First-principles data

PET-OMat-S (machine-learned potential) run on tetragonal Sr2PtTeO6 (#87) finished: lowest Γ-point phonon frequency excluding acoustic modes (imaginary reported as negative) = -72.78 cm-1
HSE06 run on orthorhombic GaAlPSb (#25), on the lattice of GaAlAsSb (remark: doubtful: the step to a band edge, which was taken from another method's bands, may not hold here) finished: theoretical minimum vertical band gap = 0.970 eV
r2SCAN run on hexagonal titanium tantalum silicide (TiTaSi2) (#187), +2.4% uniaxial strain along [001] (remark: doubtful) finished: E(ε) − E(0) = 1.473 meV atom⁻¹
PBE run on Na2AgSn (P63/mmc), +2.25% uniaxial strain along [0001] finished: mean atomic volume = 27.1 Å³ per atom
PBE run on trigonal BSbO4 (#152) finished: mean atomic volume = 12.1 Å³ per atom
PET-OMat-S (machine-learned potential) run on B20 NiSi (P213), -1.2% uniaxial strain along [001] finished: E(ε) − E(0) = 0.464 meV atom⁻¹, uniaxial normal stress (compression negative) = -1.118 GPa
r2SCAN run on Ti2AlC MAX phase finished: formation energy per atom = -0.82 eV atom⁻¹
PBEsol run on BiNbO4 (Pnna) finished: directionally averaged hole effective mass (harmonic mean) = 2.246 m0
PBE run on tetragonal MgAs2O6 (#136) finished: directionally averaged hole effective mass (harmonic mean) = 1.571 m0
rev-vdW-DF2 run on hexagonal ordered W0.25Mo0.75Te2 (#187), +3% uniaxial strain along [0001] finished: directionally averaged hole effective mass (harmonic mean) = 0.655 m0, E(ε) − E(0) = 2.445 meV atom⁻¹, uniaxial normal stress (compression negative) = 1.037 GPa
PBE+U run on triclinic Na2Mn5Si4O14 (#1) finished: total magnetic moment per atom = 0.20 μB/atom
r2SCAN run on rhombohedral In2Al3N2As3 (#160) finished: electronic density of states near the Fermi level (within about 0.2 eV) = 0.078 states/eV per atom
PBE run on orthorhombic In2GaPSb2 (#44), +1.8% shear strain between [100] and [001] finished: E(ε) − E(0) = 0.987 meV atom⁻¹, shear stress σ_s = 0.572 GPa
MACE-MPA-0 (machine-learned potential) run on trigonal hafnium tungsten nitride (HfW5N6) (#162) finished: bulk modulus = 438 GPa
r2SCAN run on trigonal indium aluminum nitride (In5AlN6) (#157) finished: a-axis lattice constant = 6.008 angstrom, lattice parameter c = 5.596 angstrom, ρ = 6.503 g cm⁻³, average distance from each atom to its closest neighbor = 2.044 angstrom
EAM (force field) run on trigonal intermetallic Ag3Cu4Al3 (#156), +3% biaxial strain in the (0001) plane finished: E(ε) − E(0) = 14.26 meV atom⁻¹, average in-plane stress (σ_xx + σ_yy)/2 (tensile > 0) = 4.687 GPa
PBEsol+D3(BJ) run on Zn2STe (P63mc) finished: mean atomic volume = 23.1 Å³ per atom
PBEsol run on orthorhombic SrMnCO2 (#47) finished: electronic density of states near the Fermi level (within about 0.4 eV) = 0.395 states/eV per atom, largest atomic spin magnetic moment = 1.850 Bohr magnetons
r2SCAN run on monoclinic hafnium niobium molybdenum carbide (Hf2Nb2Mo2C5) (#8) finished: a-axis lattice constant = 5.543 angstrom, b = 9.384 angstrom, lattice parameter c = 5.537 angstrom, ρ = 9.778 g cm⁻³, average distance from each atom to its closest neighbor = 2.122 angstrom, ∠(a, c) of the conventional cell = 110.4 °
PBEsol run on trigonal magnesium cadmium zinc telluride (Mg2CdZn3Te6) (#156) finished: mean atomic volume = 30.8 Å³ per atom
WC run on orthorhombic intermetallic NbW (#67) (remark: doubtful: it includes the strain energy of another functional's geometry) finished: formation energy per atom = -0.05 eV atom⁻¹
optB88-vdW run on cubic intermetallic LiMgAuSn (#216) finished: electronic density of states near the Fermi level (within about 0.2 eV) = 0.193 states/eV per atom, Fermi-surface average of v_F = 8.543 10⁵ m/s
rev-vdW-DF2 run on Al4C2Ge (R3m) finished: formation energy per atom = 0.09 eV atom⁻¹
PBEsol run on Ca2LaRuO6 (R-3) (remark: not the ground state) finished: mean atomic volume = 13.8 Å³ per atom
MACE-MPA-0 (machine-learned potential) run on monoclinic MgPbGe2N4 (#8), at 10 GPa finished: mean atomic volume = 12.9 Å³ per atom
PBE run on orthorhombic lithium gold aluminum nitride (Li2AuAlN2) (#31) finished: ρ = 6.103 g cm⁻³, average distance from each atom to its closest neighbor = 2.038 angstrom, a-axis lattice constant = 2.927 angstrom, b = 9.703 angstrom, lattice parameter c = 5.095 angstrom, average distance from the Au site to its 7 nearest neighbors = 2.605 angstrom
GLLB-SC run on cubic hafnium nitride (Hf3N4) (#220), +2.4% biaxial strain in the (001) plane finished: theoretical energy gap = 3.69 eV; vs expt.: unstrained Hf3N4 (cubic (c-Hf3N4), I-43d): band gap = 1.8 eV
PET-OMAD-S (machine-learned potential) run on α-Sn (Fd-3m) finished: Vickers hardness predicted by an empirical model = 2.787 GPa, longitudinal wave speed c_L in a polycrystal = 3.423 km s⁻¹, polycrystalline transverse sound velocity = 1.805 km s⁻¹, elastic Debye temperature θ_D = 184.0 K; vs expt.: Debye temperature = 210 K (gray, calorimetric, low-temperature limit); Sn (I41/amd): transverse speed of sound = 1.67 km/s (298 K); Sn (body-centred tetragonal, I41/amd): Knoop hardness = 7 kgf/mm²; Sn (white, I41/amd): longitudinal speed of sound = 3.3 km/s (298 K)
LDA run on orthorhombic ordered Ge0.5Si0.5O2 (#65), +2.4% uniaxial strain along [001], other dimensions held finished: theoretical energy gap = 2.43 eV
PBE+D3(BJ) run on trigonal intermetallic LiMg2 (#164) finished: electronic density of states near the Fermi level (within about 0.2 eV) = 0.434 states/eV per atom
HSE06 run on monoclinic Bi6Se2Te7 (#12) finished: theoretical energy gap = 0.89 eV
LAK run on In3BN4 (P3m1) finished: m_e* = 0.08 m0